Simulation summary

wurtzite zinc telluride (No. 186), (10-10)-oriented surface, film thickness 7.4 Å by PBEsol → average nearest-neighbour interatomic distance 2.557 Å, z_max − z_min of the slab's atomic positions 5.419 Å, shortest interatomic distance 2.516 Å